Calculated properties

* gaseous cyclopentanone: G0W0@ωB97X-D3(BJ)//ωB97X-D3(BJ) (remark: not checked against measurements) BE of occupied level 14 (levels counted from the highest, degeneracies grouped) 22.4 eV, BE of occupied level 15 (levels counted from the highest, degeneracies grouped) 23.5 eV, BE of occupied level 16 (levels counted from the highest, degeneracies grouped) 26.5 eV, BE of occupied level 17 (levels counted from the highest, degeneracies grouped) 32.0 eV
* tantalum substituting for cobalt at the coincidence interface between Si-terminated CoSi<sub>2</sub>(111) and β-Si<sub>3</sub>N<sub>4</sub>(0001), 1 solute per 0.49 nm², 4:1 surface unit cell match, twist angle 0°, Si<sub>3</sub>N<sub>4</sub> strain -1.2% and -1.2%: r²SCAN (remark: this method missed its lab check; an idealized interface, with no sites tried inside the Si3N4; depends on the coverage, as the cell is narrow; the fracture surfaces are metastable) Rice-Wang change in cleavage work per impurity atom (negative when embrittling), impurity left on the CoSi<sub>2</sub> side of the cleaved interface -0.09 eV, W<sub>sep</sub>(segregated) − W<sub>sep</sub>(clean) per unit area, solute on the CoSi<sub>2</sub> fracture surface -0.03 J/m2
* two-step (AB) thermal ALD of Pt on single-crystal Pt(111), A = Pt(CH<sub>3</sub>)<sub>2</sub>(CO)<sub>2</sub>, B = O<sub>2</sub>, doses: 10 Pa for 2 s then 100 Pa for 10 s, with 5 s purges: a mean-field microkinetic model on RPBE//rev-vdW-DF2 (worse than guessing on published processes) (remark: this model missed its lab check; the model has no sink for the precursor's carbon, so any that stays limits growth; no sign that the precursor is stable; saturation is unsure, as dense layers rebuild the surface) upper bound of the ALD temperature window, 50–400 °C scan 400 °C
* zinc blende boron monophosphide (space group F-43m), boron-site platinum (Pt<sub>B</sub>): r2SCAN with HSE06 band edges lowest stable charge state -1 e
* clean, distorted cubic TaN(100) surface, I atom (bonded to Hf, and to Ta of the surface; one of 4 alike) of intact adsorbed HfI4, 0.65 nm⁻² coverage: PBEsol ΔSCF on r2SCAN+rVV10 geometries (remark: its lab check passed, but had no case like this; the thin slab distorts; the surface is metastable, as it has a lower form; the slab is probably too thin, so it may be 0.4 eV off) I 3d5/2 binding energy (referenced to the Fermi level, calibrated to one measured line) 620.41 eV
* aqueous-phase H<sub>2</sub>SO<sub>5</sub> oxidation of the Si-H bond in SiF<sub>3</sub>-H, extra explicit H2O: 3, etchant: 1 M and preassociated, oxidation: multistep: LC-ωPBE-D3(BJ)/SMD//B3LYP-D4 (remark: this method missed its lab check) largest free energy barrier at 25 °C measured from the reactants or any preceding minimum 117.3 kJ mol⁻¹, log10 of the Eyring rate constant per bond (s⁻¹) at 25 °C and 1 M preassociated etchant -7.8
* Al3Sc (space group Pm-3m), L12 structure, under a constant hydrostatic pressure of 4 GPa, in tension along [111], other stresses relaxed, stress and strain counted from the hydrostatic state: RPBE (remark: not checked against measurements; in r2SCAN an instability sets in before the peak) ideal tensile strength (first maximum of the true stress) 18.0 GPa, engineering strain at the peak of the tensile stress–strain curve 30 %
* hydroxylated wz-ZnO(0001) (5.6 μ-OH nm⁻²), Sn atom (in C3H9O3Sn; bonded to 3 O, and to 2 O of the surface) of the adsorbed product of the step O-H* + Sn(OMe)4 → O-Sn(OMe)3* + MeOH, 0.92 nm⁻² coverage: HSE06 ΔSCF on r2SCAN+rVV10 geometries (remark: its lab check passed, but had no case like this; the slab has an unscreened polarization field; the slab's own field lowers the top's lines by roughly 0.2 eV against the substrate's; its calibration, in a metal, may not carry over; the product may have lower forms) E<sub>B</sub>(Sn 3d5/2) (adsorbate-free surface E<sub>vac</sub> = 0, calibrated to one experimental line) 489.84 eV
* a bilayer of MoSiGeN4 (N-Ge-N-Mo-N-Si-N from the bottom) on MoSiGeN4 (N-Si-N-Mo-N-Ge-N from the bottom) sliding from AbBcBbA BcCaCcB to AbBcBbA CaAbAaC stacking, sites lettered from the bottom, anions in capitals: LDA (remark: not checked against measurements) shear domain-wall energy per unit length in the FK model 1.472 eV/nm, γ<sub>DW</sub> (tensile, Frenkel-Kontorova) 2.509 eV/nm, tensile soliton width (Frenkel-Kontorova model) 12.09 nm
* reaction [Bi(HSO<sub>4</sub>)(H<sub>2</sub>O)<sub>7</sub>]²⁺ ⇌ [Bi(SO<sub>4</sub>)(H<sub>2</sub>O)<sub>6</sub>]⁺ + H<sub>2</sub>O + H⁺ in aqueous solution, ligand, in any protonation state: sulfate: ωB97M-V/SMD//B3LYP-D4 with no outer waters and a literature proton hydration energy (remark: this method missed its lab check; the method's mean absolute error on like measurements is 4.1 log units) pKa (25 °C) -6.8, standard free energy of reaction (ΔG°_r, 25 °C) -38.6 kJ mol⁻¹
* gas-phase dissociation Ti(vinyl)(NMe2)3⁻ → Ti(vinyl)(NMe2)2⁻ (rearranged) + NMe2: ωB97M-V//ωB97X-D3(BJ) (remark: not checked against measurements) dissociation energy at 0 K 3.63 eV
* non-crystalline In-Zn oxide of metal composition In:Zn = 5:1, O atom (bonded to 4 In; 3.35 Å from the defect) (the higher in coupling of 2 such) at an O vacancy with one H 3.7 Å away (charge -1; as H on metal; the missing O was bonded to 3 In; the metals nearest to the vacant site are In at 1.9 Å, In at 2.0 Å, In at 2.4 Å, In at 2.7 Å and Zn at 4.0 Å): LAK on r2SCAN geometries (remark: such values missed their lab check; a learned potential made the glass; the structure isn't a minimum in HSE06; it may ionize in a larger cell; metals trap two of the electrons, and in HSE06 such forms are almost never as stable as charge +1) electric quadrupole coupling constant C_Q of the O-17 nucleus 2.69 MHz
* reaction Ir(EtCp)(chd)* → Ir(cyclo[CH2CHCHCHCHCH])(EtCp)* + H* on Ir(211) precovered with 7.7 CO per nm², 1.82 nm² cell, chd: 1,3-cyclohexadiene: harmonic transition-state theory on rev-vdW-DF2 (remark: this method missed its lab check on clean surfaces' barriers; may be too fast, as any rise to the separated fragments isn't counted) log₁₀ of the reaction probability per gas-surface collision at 300 °C, without blocking by the layer 0.0
* Fd-3m diamond containing 2.8×10²¹ cm⁻³ of substitutional Sb (1.56% of all C sites), neutral dopants in a periodic supercell, undoped r2SCAN lattice parameters, without SOC: LAK on r2SCAN geometries (remark: not checked against measurements) ε<sub>F</sub> − ε<sub>c</sub> for the undoped host with a jellium background at matched electron concentration 0.411 eV
* hydroxylated hexagonal La<sub>2</sub>O<sub>3</sub>(0001) surface with 10.0 OH/nm², reaction O-La(iPrCp)2* + H2O → O-La(iPrCp)(OH)* + iPrCpH (co-reactant's ligand exchange; following O-H* + La(iPrCp)3 → O-La(iPrCp)2* + iPrCpH; the grafted La is bonded to one O and two OH of the surface), A = 1.20 nm² per surface cell: transition-state theory on r2SCAN+rVV10 (remark: this method missed its lab check on barriers; the barrier may be largely the molecule's release from another site; the products lie above the transition state) log10 k (s⁻¹) for barrier crossing from the adsorbed state, 300 °C 6.9, log10 k (s⁻¹) for barrier crossing from the adsorbed state, 400 °C 7.8
* bare Rh(111), C atom (bonded to 3 H and C; one of 3 alike) of intact adsorbed tBuNH2, coverage 1.01 per nm²: r2SCAN+rVV10 smallest bonded C–H distance 1.09 angstrom, C-H bond length (max) 1.10 angstrom, r(C-C) 1.52 angstrom, perpendicular height above the outermost heavy atom of the adsorbate-free substrate 3.2 angstrom
* GaAlAs<sub>2</sub> (space group P-4m2) with 6.25% of the As atoms replaced by Se (1.4×10²¹ cm⁻³), ordered-alloy model without spin-orbit coupling, periodic arrangement of neutral dopant atoms, undoped bulk r2SCAN cell dimensions: TASK on r2SCAN geometries (remark: the same calculation in HSE06 missed its lab check; the sampled k-points may miss some valleys) optical effective mass of the undoped host with the same number of electrons added in a jellium background 0.377 m_0, Drude plasma frequency of the pristine host with the same electron concentration and a uniform compensating background 2.24 eV
* wurtzite GaN (space group P63mc), interstitial Rh, charge -1: r²SCAN average partial charge from Bader analysis of 2 nitrogen atoms 2.1 Å away from the defect center -1.52 e, atoms-in-molecules (AIM) charge of one gallium atom 2.2 Å from the defect's center 1.20 e, average partial charge from Bader analysis of 2 gallium atoms 2.4 Å away from the defect center 1.57 e, atoms-in-molecules (AIM) charge of one nitrogen atom 2.4 Å from the defect's center -1.59 e, average partial charge from Bader analysis of 2 gallium atoms 2.5 Å away from the defect center 1.59 e, atoms-in-molecules (AIM) charge of one gallium atom 2.9 Å from the defect's center 1.61 e
* amorphous In-Ga-Zn oxide (In:Ga:Zn = 1:3:6), O atom (bonded to 1 Ga and 3 Zn; 3.29 Å from the defect) at interstitial H (charge -1; as a hydroxyl; nearest metals Zn at 2.4 Å, Ga at 2.4 Å, Ga at 2.6 Å, Ga at 2.8 Å and Zn at 3.1 Å): HSE06 on r2SCAN geometries (remark: such values missed their lab check; a learned potential made the glass; metals trap two of the electrons, and in HSE06 such forms are almost never as stable as charge +1) electric quadrupole coupling constant C_Q of the O-17 nucleus 2.61 MHz
* O/Ru(0001) at θ = 1/4 ML, hcp hollow sites, (2×2), band of the C-C stretch of CH bonded to two C and Ru (mixed with the bend of CH bonded to two C and Ru; skeletal bend at Ru bonded to two C and 9 Ru; the 4th highest in wavenumber of 4 such; one mode per cell) at the reacting site after the step RuCp2 → Ru(C5H5)* + C5H5*, in-plane cell area of 1.0 nm²: r2SCAN+rVV10 (remark: such values missed their lab check in r2SCAN+rVV10; the product may have lower forms) wave number (harmonic) 1014 cm⁻¹, harmonic wavenumber with deuterium substituted for hydrogen 978 cm⁻¹
* cubic yttrium sesquioxide, yttrium-site aluminum adjacent to yttrium-site aluminum (Al<sub>Y</sub>–Al<sub>Y</sub>), charge -1, spin 1/2, on the Y site with 6 O at a mean 2.28 Å and the Y site with 6 O at a mean 2.28 Å, about C1 symmetry, nucleus: Y with 6 O at 2.27 to 2.35 Å, 3.8 Å from the atom with the most spin: DD-PBE0 on HSE06 geometries (remark: hardly checked against measurements for such a metal; the orbital term is left out, and may be large; the isotropic part lacks core polarization) isotropic part of the ⁸⁹Y hyperfine tensor -21.2 MHz, ⁸⁹Y dipolar hyperfine coupling constant T (A∥ = A<sub>iso</sub> + 2T) -1.14 MHz
* zinc blende AlN co-doped with 8.33% Be and 8.33% Sn on the cation sites, zero stress, one Al<sub>40</sub>Be<sub>4</sub>Sn<sub>4</sub>N<sub>48</sub> special quasirandom structure (SQS): r²SCAN (remark: not checked against measurements) relative energy with respect to the wurtzite phase 21.6 meV per formula unit
* monoclinic hafnium(IV) oxide, hafnium-site calcium adjacent to hafnium-site niobium (Ca<sub>Hf</sub>–Nb<sub>Hf</sub>), minimum-energy configuration at every charge state: HSE06 (remark: not checked against measurements) defect relaxation volume in charge state -1 at E<sub>F</sub> = E<sub>VBM</sub> 3.8 Å^3, relaxation volume in charge state -1 with the Fermi level at the conduction band minimum 3.7 Å^3, dE_f/dε_∥ ((001) biaxial strain, tension positive, charge state -1, E<sub>F</sub> = E<sub>VBM</sub>) -122 meV/%, strain coefficient of the formation energy for uniaxial stress along [100], tension positive, charge state q = -1, E<sub>F</sub> = VBM -71 meV/%
* interstitial O in amorphous In-Ga oxide (In:Ga = 1:2), at a site where it rests at charge 0 as a peroxide ion, with O bonded to Ga at 1.91 Å, Ga at 1.94 Å, and O bonded to Ga at 1.99 Å, Ga at 2.03 Å, Fermi level at the conduction band minimum, against ½O2: r²SCAN (remark: a learned potential made the glass; not checked against measurements, and a related check on crystals missed; a single hole may be bound too weakly; one site in one model; includes a lasting rearrangement of the glass) energy of formation for charge state -1 0.12 eV